Simulation summary

## cinnabar-type HgSe (space group P3221), C substituting for Se, 1 in 12
SevenNet-l3i5+D3(BJ) (machine-learned potential) results
substitutional energy: 4.25 eV